{"formula": "tetragonal BaO2", "sg": "I4/mmm", "case": "F substituting for O, 10% F", "xc": "DFT (PBEsol)", "remark": "doubtful: the moment doesn't fit the electron count, so bands are partly filled on this k-mesh", "cell spin magnetic moment [μ_B]": 0.840, "largest atomic spin magnetic moment [μ_B]": 0.543}
{"formula": "BAs", "sg": "P6_3/mmc, #194", "case": "freestanding sheet, 3-layer", "xc": "rev-vdW-DF2", "average nearest-neighbor distance [Å]": 1.956, "geometric thickness (center to center of the outermost atoms) [Å]": 7.321, "average layer spacing d_avg [Å]": 3.657}
{"formula": "HfZrS4", "case": "freestanding sheet", "xc": "DFT (PBE)", "conduction band minimum below the vacuum level [eV]": 5.24}
{"formula": "Sc3In2AlN6", "sg": "C2/m, #12", "case": "(100) facet, t_film = 20.3 Å", "xc": "SevenNet-0+D3(BJ) (machine-learned potential)", "surface energy σ [J/m2]": 1.02}
{"formula": "RbGeCl3", "sg": "P21/m", "xc": "DFT (PBEsol)", "mean clamped-ion dielectric constant": 3.138, "isotropically averaged refractive index n(λ → ∞)": 1.771}
{"formula": "InGa2As3", "sg": "Cm, #8", "case": "V_Ga^0 defect, 30-atom host supercell, chemical potentials taken from the elemental phases", "xc": "DFT (PBE)", "formation energy [eV]": 3.19}
{"formula": "In5AlAs6", "sg": "Cm, #8", "xc": "optB88-vdW", "calculated HOMO-LUMO gap [eV]": 0.000}
{"formula": "TiWO5", "sg": "Pmn2_1, #31", "case": "(100) facet, t_film = 7.6 Å", "xc": "DFT (PBEsol)", "surface energy σ [J/m2]": 0.52}
{"formula": "WSSe", "sg": "P3m1, #156", "xc": "PBE+D3(BJ)", "formation energy [eV atom⁻¹]": -0.74}
{"formula": "zinc-blende CdSe", "sg": "F-43m, #216", "case": "(110) facet, t_film = 10.7 Å", "xc": "HSE06 hybrid DFT", "conduction band minimum below the vacuum level [eV]": 4.03, "experiment": "CdSe (wurtzite, P63mc): electron affinity = 4.95 eV (300 K)"}
{"formula": "fluorite-type Al2Cu", "case": "(110) facet, t_film = 12.2 Å", "xc": "PBEsol+D3", "remark": "doubtful", "N(E) within ~0.2 eV of E_F [states/eV per atom]": 0.342}
{"formula": "In2GaSe3", "sg": "P1, #1", "xc": "PBE+D3(BJ)", "mean atomic volume [Å3/atom]": 27.6}
{"formula": "FeTeS", "sg": "Pmn2_1, #31", "xc": "DFT (PBEsol)", "remark": "doubtful: the gap is so narrow that the bands may be inverted", "electron band mass [m_0]": 1.40}
{"formula": "FeIn2S4", "sg": "I4_1/amd, #141", "case": "Cl_S defect, site fraction 1/16", "xc": "DFT (PBEsol)", "N(E) within ~0.4 eV of E_F [states/eV per atom]": 0.401, "spin polarisation in the vicinity of the Fermi level [%]": -97.15, "cell spin magnetic moment [μ_B]": 15, "largest atomic spin magnetic moment [μ_B]": 2.986}
{"formula": "BaNbMnAs2", "sg": "I-4m2, #119", "xc": "PET-OMat-S (machine-learned potential)", "mean atomic volume [Å3/atom]": 23.0}
{"formula": "Ag6InSn", "sg": "P4/mmm, #123", "case": "As_Sn defect, site fraction 1/4", "xc": "DFT (PBEsol)", "N(E) within ~0.4 eV of E_F [states/eV per atom]": 0.287}
{"formula": "HfTa4C5", "sg": "R-3m", "case": "N substituting for C (site 1 of 3), 20% N", "xc": "DFT (PBEsol)", "N(E) within ~0.4 eV of E_F [states/eV per atom]": 0.291}
{"formula": "Co2CuAg", "sg": "Pmm2, #25", "xc": "optB86b-vdW", "N(E) within ~0.4 eV of E_F [states/eV per atom]": 1.056, "spin polarisation in the vicinity of the Fermi level [%]": -68.69, "largest atomic spin magnetic moment [μ_B]": 1.613}
{"formula": "PbSnBr2I2", "sg": "R3m, #160", "case": "V_I^0 defect (next to 3 Sn), 24-atom simulation cell", "xc": "DFT (PBE)", "remark": "doubtful: the moment doesn't fit the electron count, so bands are partly filled on this k-mesh", "calculated largest eigenvalue gap in the neighborhood of the Fermi level [eV]": 1.124, "calculated HOMO-LUMO gap [eV]": 0.000}
{"formula": "Hf2ZrS6", "sg": "C2/m, #12", "case": "freestanding sheet, 1-layer-thick film", "xc": "PBE+D3(BJ)", "remark": "doubtful", "electron band mass [m_0]": 0.45}
{"formula": "CuO", "sg": "P4_2/mmc, #131", "case": "(101) facet, t_film = 10.1 Å", "xc": "PBE+D3(BJ)", "workfunction [eV]": 5.35, "experiment": "CuO (C2/c): work function = 5.34 eV (photoemission)"}
{"formula": "Ta", "sg": "Im-3m", "xc": "r2SCAN meta-GGA", "N(E) within ~0.4 eV of E_F [states/eV per atom]": 1.299}
{"formula": "Cd2MgZnTe4", "sg": "I-4, #82", "case": "Al_Cd defect (site 2 of 2), site fraction 1/8", "xc": "DFT (PBE)", "substitution energy E_sub [eV]": 0.86}
{"formula": "NiFe", "sg": "R-3m, #166", "case": "(10-10) facet, t_film = 3.6 Å", "xc": "DFT (PBEsol)", "N(E) within ~0.2 eV of E_F [states/eV per atom]": 1.176, "spin polarisation in the vicinity of the Fermi level [%]": -70.34, "largest atomic spin magnetic moment [μ_B]": 2.849}